Computed values

Formula  Case  Method  Remark  Minimum Mg–O bond length [Å]  d_max(Mg–O) [Å]  Length of the Mg-N bond to the adsorbed species [Å]
bare MgO (100) substrate  surface Mg atom (bonded to 5 O, and to N of the adsorbate; 0.3 Å above the adsorbate-free surface's top heavy atom) beside the adsorbed product of the step SiMe3(NMe2) → SiMe3* + NMe2*, adsorption density 0.71 nm⁻²  r²SCAN+rVV10  the product may have lower forms  2.04  2.38  2.08